{"formula": "pristine W(110)", "case": "reaction [CH3O3S]* + Mo(CO)6 → [CH3O3S]Mo(CO)5* + CO at a full inhibitor layer of methanesulfonic acid (bound by MeSO3H → CH3SO3* + ½ H2; 6.1 per nm²), less one molecule per cell,, simulation cell cross-section 1.48 nm²", "xc": "rev-vdW-DF2//r2SCAN+rVV10", "remark": "not checked against measurements", "transition-state energy (relative to the separated reactants) [eV]": 1.08, "activation barrier (from the adsorbed state) [eV]": 1.39, "reaction energy (from the separated reactants to the adsorbed products) [eV]": 0.23, "reaction energy (from the separated reactants to the separated products) [eV]": 0.41}
{"formula": "a-SiO2 with an OH site density of 4.1 sites/nm²", "case": "reaction O-[C2H6ClSi]* + HfCl4 → O-HfCl3* + [C2H6ClSi]Cl at a full inhibitor layer of dichlorodimethylsilane (bound by SiMe2Cl2 + H* → SiC2H6Cl* + HCl; 2.8 per nm²), less one molecule per cell,, simulation cell cross-section 1.45 nm²", "xc": "HSE06-D3(BJ)//r2SCAN+rVV10", "remark": "not checked against measurements; one patch of a glass that a learned potential made; the slab has a lower form", "transition-state energy (relative to the separated reactants) [eV]": 1.24, "activation barrier (from the adsorbed state) [eV]": 2.27, "reaction energy (from the separated reactants to the adsorbed products) [eV]": -0.04, "reaction energy (from the separated reactants to the separated products) [eV]": -0.13}
{"formula": "bare TiN(100)", "case": "reaction Ru(tmm)(CO)3 → Ru(tmm)(CO)2* + CO* (Ru(tmm)(CO)3 = tricarbonyl(trimethylenemethane)ruthenium) at a full inhibitor layer of HCOOH (bound by HCOOH → CHO2* + ½ H2; 5.6 per nm²), less one molecule per cell,, 1.78 nm² cell", "xc": "rev-vdW-DF2//r2SCAN+rVV10", "remark": "not checked against measurements; from a constrained structure, not a true saddle; its electronic state is in doubt; the top may be a constrained point on the way into the layer", "transition-state energy (relative to the separated reactants) [eV]": 0.68, "activation barrier (from the adsorbed state) [eV]": 1.51, "shift of the transition-state energy by the inhibitor (inhibited less uninhibited surface, each at its best site) [eV]": 0.97}
{"formula": "a-ZrO2", "case": "reaction Zr-O + NH3 → Zr-NH2 + H-O of one molecule with one Zr-O bond, at one 2.18 Å bond picked for a low product, with the attacked Zr bonded to 6 O, and the leaving O to 4 Zr at angles of 100°, 103° and 106° to the bond", "xc": "r2SCAN on r2SCAN+rVV10 geometries", "remark": "barely checked against measurements; a learned potential made the glass; other bonds change too; probably about 0.2 eV too low, to judge by coupled cluster on molecules; the search is unsure in glasses with a metal; the attacked bond doesn't fully break", "transition-state energy (relative to the free gas and the empty glass) [eV]": 1.98, "activation barrier (from the molecule's lowest state beside the bond) [eV]": 1.75}
{"formula": "pristine Ru(0001)", "case": "reaction Hf(NO3)4 → HfN4O12* (with its ring open) at a full inhibitor layer of acetic acid (bound by AcOH → C2H3O2* + ½ H2; 7.6 per nm²), less one molecule per cell,, simulation cell cross-section 1.57 nm²", "xc": "rev-vdW-DF2//r2SCAN+rVV10", "remark": "not checked against measurements; the top may be a constrained point on the way into the layer", "transition-state energy (relative to the separated reactants) [eV]": -0.01}
{"formula": "amorphous SiBCN with 8% H (modelled as Si28B24N54C8H10)", "case": "reaction Si-N + H2O → Si-OH + H-N of one molecule with one Si-N bond, at one 1.72 Å bond picked as typical, with the attacked Si bonded to 3 N and 1 C, and the leaving N to 1 B and 2 Si at angles of 108° and 117° to the bond", "xc": "r2SCAN+rVV10", "remark": "barely checked against measurements; the glass is a bond-switching model; other bonds change too; this glass's gap and easiest reactions may be those of defects; probably about 0.2 eV too low, to judge by coupled cluster on molecules; the attacked bond doesn't fully break", "transition-state energy (relative to the free gas and the empty glass) [eV]": 3.19}
{"formula": "clean C54-TiSi2(001) surface", "case": "reaction Ru(cymene)(chd) → Ru(chd)* + cymene* (Ru(cymene)(chd) = (1,3-cyclohexadiene)(p-cymene)ruthenium), simulation cell cross-section 1.57 nm²", "xc": "RPBE//r2SCAN+rVV10", "remark": "r2SCAN+rVV10 missed its lab check on barriers; a higher saddle may lie on the way; a lower path may exist; its electronic state is in doubt; other bonds change too; the saddle covers only part of the step; the saddle may be that of another motion; the slab has a lower form", "transition-state energy (relative to the separated reactants) [eV]": 0.36}
{"formula": "amorphous WO3 with 4.1 OH per nm² (a model of tungsten's native oxide), carrying the product of O-H* + MoO2Cl2 → O-MoO2Cl* + HCl", "case": "reaction MoO2Cl* + H2 → MoHOCl(OH)*, 1.46 nm² cell", "xc": "ωB97M-V//r2SCAN+rVV10", "remark": "not checked against measurements; one patch of a glass that a learned potential made; the precursor's own reaction is doubtful", "transition-state energy (relative to the separated reactants) [eV]": 1.87, "reaction energy (from the separated reactants to the adsorbed products) [eV]": 0.45}
{"formula": "porous organosilicate glass (SiCOH) with two methyl groups to three Si (modelled as Si27C18O45H54)", "case": "reaction Si-O + NH3 → Si-NH2 + H-O of one molecule with one Si-O bond, at one 1.64 Å bond picked for a low transition state, with the attacked Si bonded to 3 O and 1 C, and the leaving O to 2 Si at an angle of 128° to the bond", "xc": "r2SCAN on r2SCAN+rVV10 geometries", "remark": "barely checked against measurements; the glass is a bond-switching model; probably about 0.2 eV too low, to judge by coupled cluster on molecules", "transition-state energy (relative to the free gas and the empty glass) [eV]": 1.09, "activation barrier (from the molecule's lowest state beside the bond) [eV]": 1.07}
{"formula": "amorphous Si3N4 with 4.3×10¹⁴ cm⁻² NH2 and 4.3×10¹⁴ cm⁻² NH", "case": "reaction N-H* + Ru(EtCp)2 → N-Ru(EtCp)* + EtCpH (Ru(EtCp)2 = bis(ethylcyclopentadienyl)ruthenium) at a full inhibitor layer of 2,2,6,6-tetramethyl-3,5-heptanedione (enol) (bound by Hthd + NH2* → C11H19O2* + NH3; 1.7 per nm²), less one molecule per cell,, simulation cell cross-section 1.16 nm²", "xc": "ωB97M-V//r2SCAN+rVV10", "remark": "not checked against measurements; its edge-sharing tetrahedra may be unusually reactive; one patch of a glass that a learned potential made; the reference layer relaxed to a lower form; the slab has a lower form", "transition-state energy (relative to the separated reactants) [eV]": 1.81, "shift of the transition-state energy by the inhibitor (inhibited less uninhibited surface, each at its best site) [eV]": -0.17, "reaction energy (from the separated reactants to the adsorbed products) [eV]": 0.91, "reaction energy (from the separated reactants to the separated products) [eV]": 2.65}
{"formula": "H-covered Si(001)-2×1 with unrebonded SB steps", "case": "reaction SiH3(g) + H* → SiH4(g) (abstraction by a radical) at a surface Si atom at a step's edge, 4.73 nm² cell", "xc": "HSE06-D3(BJ)//r2SCAN+rVV10 with a ωB97M-V cluster correction", "remark": "r2SCAN+rVV10 missed its lab check on barriers; a barrierless path may exist", "transition-state energy (relative to the separated reactants) [eV]": -0.15, "reverse barrier (from the adsorbed products) [eV]": 0.72}
{"formula": "pristine Cu(111)", "case": "reaction [C2H5O]* + HfCp(NMe2)3 → NMe2* + [C2H5O]Hf(C5H5)(NMe2)2 (HfCp(NMe2)3 = (cyclopentadienyl)tris(dimethylamido)hafnium) at a full inhibitor layer of ethanol (bound by EtOH → C2H5O* + ½ H2; 4.7 per nm²), less one molecule per cell,, simulation cell cross-section 1.48 nm²", "xc": "rev-vdW-DF2//r2SCAN+rVV10", "remark": "not checked against measurements; from a constrained structure, not a true saddle", "transition-state energy (relative to the separated reactants) [eV]": 0.05, "activation barrier (from the adsorbed state) [eV]": 0.75}
{"formula": "a-HfO2 with an OH site density of 6.7 sites/nm²", "case": "reaction [C2H3O2]* + Hf(OtBu)4 → OtBu* + [C2H3O2]Hf(OtBu)3* (Hf(OtBu)4 = tetrakis(tert-butoxo)hafnium) at a full inhibitor layer of acetic acid (bound by AcOH + OH* → C2H3O2* + H2O; 6.7 per nm²), less one molecule per cell,, simulation cell cross-section 1.19 nm²", "xc": "rev-vdW-DF2//r2SCAN+rVV10", "remark": "not checked against measurements; from a constrained structure, not a true saddle; one patch of a glass that a learned potential made; other bonds change too", "transition-state energy (relative to the separated reactants) [eV]": 1.11}
{"formula": "pristine Mo(110)", "case": "reaction [C5H7O2]* + MoCl5 → Cl* + [C5H7O2]MoCl4* at a full inhibitor layer of acetylacetone (enol) (bound by Hacac → C5H7O2* + ½ H2; 3.3 per nm²), simulation cell cross-section 1.54 nm²", "xc": "r2SCAN+rVV10", "remark": "not checked against measurements; from a constrained structure, not a true saddle", "transition-state energy (relative to the separated reactants) [eV]": -0.65}
{"formula": "amorphous Ta2O5 with 4.7 OH per nm²", "case": "reaction Ru(tmm)(CO)3 → Ru(tmm)(CO)2* + CO (Ru(tmm)(CO)3 = tricarbonyl(trimethylenemethane)ruthenium) at a full inhibitor layer of (dimethylamino)trimethylsilane (bound by SiMe3(NMe2) + H* → SiC3H9* + C2H7N; 3.9 per nm²), less one molecule per cell,, 1.27 nm² cell", "xc": "optB88-vdW//r2SCAN+rVV10", "remark": "not checked against measurements; one patch of a glass that a learned potential made; the slab has a lower form", "transition-state energy (relative to the separated reactants) [eV]": 1.34, "activation barrier (from the adsorbed state) [eV]": 2.00, "shift of the transition-state energy by the inhibitor (inhibited less uninhibited surface, each at its best site) [eV]": 0.80, "reaction energy (from the separated reactants to the adsorbed products) [eV]": 1.18, "reaction energy (from the separated reactants to the separated products) [eV]": 1.20}
{"formula": "a-Al2O3 with an OH site density of 7.2 sites/nm²", "case": "reaction phenol → OPh* + H* (by O-H scission), simulation cell cross-section 1.11 nm²", "xc": "rev-vdW-DF2//r2SCAN+rVV10", "remark": "r2SCAN+rVV10 missed its lab check on barriers; a lower path may exist; one patch of a glass that a learned potential made; the slab has a lower form", "transition-state energy (relative to the separated reactants) [eV]": -0.43}
{"formula": "a-TiO2 with an OH site density of 4.1 sites/nm²", "case": "reaction [C5H7O2]* + HfCl4 → Cl* + [C5H7O2]HfCl3* at a full inhibitor layer of acetylacetone (enol) (bound by Hacac + OH* → C5H7O2* + H2O; 2.0 per nm²), less one molecule per cell,, simulation cell cross-section 1.46 nm²", "xc": "rev-vdW-DF2//r2SCAN+rVV10", "remark": "not checked against measurements; from a constrained structure, not a true saddle; one patch of a glass that a learned potential made", "transition-state energy (relative to the separated reactants) [eV]": -0.80, "activation barrier (from the adsorbed state) [eV]": 0.55}
{"formula": "borosilicate glass with an atomic ratio B:Si = 4:15 (modeled as Si30B8O72)", "case": "reaction Si-O + HF → Si-F + H-O of one molecule with one Si-O bond, one site chosen for a low-lying TS, d(Si–O) = 1.62 Å, ∠Si–O–Si = 130°, 4 O on the attacked Si, 2 Si on the leaving O", "xc": "r2SCAN on r2SCAN+rVV10 geometries", "remark": "barely checked against measurements; the glass is a bond-switching model; probably about 0.2 eV too low, to judge by coupled cluster on molecules; the attacked bond doesn't fully break", "transition-state energy (relative to the free gas and the empty glass) [eV]": 0.74, "activation barrier (from the molecule's lowest state beside the bond) [eV]": 1.09}
{"formula": "native-oxide model for ruthenium consisting of a disordered RuO2 layer on Ru(0001) with 3.8 OH per square nanometre", "case": "reaction O-H* + Ru(tmm)(CO)3 → O-Ru(CO)3(tmm·H)* (Ru(tmm)(CO)3 = tricarbonyl(trimethylenemethane)ruthenium) at a full inhibitor layer of bis(dimethylamino)dimethylsilane (bound by SiMe2(NMe2)2 + H* → SiC4H12N* + C2H7N; 1.9 per nm²), simulation cell cross-section 1.57 nm²", "xc": "optB88-vdW//r2SCAN+rVV10", "remark": "not checked against measurements; from a constrained structure, not a true saddle; its electronic state is in doubt; one patch of a glass that a learned potential made; the true top may be higher", "transition-state energy (relative to the separated reactants) [eV]": 0.95, "activation barrier (from the adsorbed state) [eV]": 1.68, "shift of the transition-state energy by the inhibitor (inhibited less uninhibited surface, each at its best site) [eV]": 1.13}
{"formula": "Cu2O(100) with 5.6 bridging OH per nm² (a model of copper's native oxide)", "case": "reaction O-H* + WCl5 → O-WCl4* + HCl, 1.43 nm² cell", "xc": "r2SCAN+rVV10", "remark": "this method missed its lab check on barriers", "transition-state energy (relative to the separated reactants) [eV]": -1.64}
{"formula": "Co native oxide surface model: wurtzite CoO(0001), 5.7 OH/nm², all bridging", "case": "reaction O-H* + Ru(tmm)(CO)3 → O-Ru(CO)3(tmm·H)* (Ru(tmm)(CO)3 = tricarbonyl(trimethylenemethane)ruthenium) at a full inhibitor layer of acetylacetone (enol) (bound by Hacac + OH* → C5H7O2* + H2O; 2.8 per nm²), simulation cell cross-section 1.40 nm²", "xc": "optB88-vdW//r2SCAN+rVV10", "remark": "not checked against measurements; from a constrained structure, not a true saddle; other bonds change too; this method nearly closes the oxide's gap", "transition-state energy (relative to the separated reactants) [eV]": 1.83, "activation barrier (from the adsorbed state) [eV]": 2.58, "shift of the transition-state energy by the inhibitor (inhibited less uninhibited surface, each at its best site) [eV]": 1.66}
{"formula": "borophosphosilicate glass (BPSG) with 3 B and 2 P atoms per 14 Si atoms (Si28B6P4O75 cell)", "case": "reaction B-O + HCl → B-Cl + H-O of one molecule with one B-O bond, lowest value found among bonds of this type", "xc": "PBE0-D3(BJ) on r2SCAN+rVV10 geometries", "remark": "barely checked against measurements; the glass is a bond-switching model; probably about 0.2 eV too low, to judge by coupled cluster on molecules; the attacked bond doesn't fully break", "transition-state energy (relative to the free gas and the empty glass) [eV]": 0.78}